compound	case	functional	remark	result
bare cubic TaN(100), distorted	As atom (in AsH2; bonded to 2 H, and to 2 Ta of the surface) of reacted AsH3 (split into AsH2 (on Ta) and H (on Ta)), coverage 0.65 per nm²	PBEsol ΔSCF on r²SCAN+rVV10 geometries	not checked against measurements; the thin slab distorts; the surface is metastable, as it has a lower form; the slab is probably too thin, so it may be 0.4 eV off; other products may be lower	XPS chemical shift of As 3d5/2 vs. As bonded to 3 H in AsH₃(g) (adsorbate-free surface work function added) -3.61 eV
bare NiSi(010), in the setting Pnma, whose b is the shortest axis	As atom (in AsH; bonded to H, and to Si and 2 Ni of the surface) of reacted AsH3 (split into AsH (on Ni and Si) and 2 × H (on Si)), coverage 0.89 per nm²	RPBE ΔSCF on r²SCAN+rVV10 geometries	not checked against measurements; the thin slab distorts; the surface is metastable, as it has a lower form; other products may be lower	XPS chemical shift of As 3d5/2 vs. As bonded to 3 H in AsH₃(g) (adsorbate-free surface work function added) -3.38 eV
clean (111) surface of copper	As atom (bonded to 3 H, and to Cu of the surface) of intact adsorbed AsH3, surface concentration Γ = 1.14 nm⁻²	RPBE ΔSCF on r²SCAN+rVV10 geometries	not checked against measurements	XPS chemical shift of As 3d5/2 vs. As bonded to 3 H in AsH₃(g) (adsorbate-free surface work function added) -1.63 eV
GaAs(100)-(2×2), ending in As dimers with one H each	surface As atom (bonded to H, As and 2 Ga; 0.4 Å below the surface's top heavy atom; one of 4 alike)	PBEsol ΔSCF on r²SCAN+rVV10 geometries	its lab check passed, but had no case like this	As 3d5/2 CLS relative to the substrate component 0.69 eV
clean (110)-oriented In₀.₅Ga₀.₅As surface	surface As atom (bonded to 2 Ga and In; 0.2 Å below the surface's top heavy atom; one of 3 alike)	PBEsol ΔSCF on r²SCAN+rVV10 geometries	its lab check passed, but had no case like this; the alloy is an ordered stand-in	As 3d5/2 CLS relative to the substrate component -0.17 eV
Mo(110)-(2×1) with 0.5 ML of O in threefold hollow sites	As atom (in AsH; bonded to H, and to 3 Mo of the surface) of reacted AsH3 (split into AsH (on Mo) and 2 × H (on Mo)), surface concentration Γ = 0.89 nm⁻²	r²SCAN ΔSCF on r²SCAN+rVV10 geometries	not checked against measurements; other products may be lower	XPS chemical shift of As 3d5/2 vs. As bonded to 3 H in AsH₃(g) (adsorbate-free surface work function added) -3.56 eV; initial-state component of the As 3d5/2 XPS chemical shift with respect to As coordinated by 3 H in gaseous AsH₃, after addition of the adsorbate-free substrate's work function 0.52 eV; As 3d5/2 binding-energy shift due to final-state effects, relative to arsenic bonded to 3 hydrogen atoms in gaseous AsH₃, after adding the work function of the surface without adsorbates -4.08 eV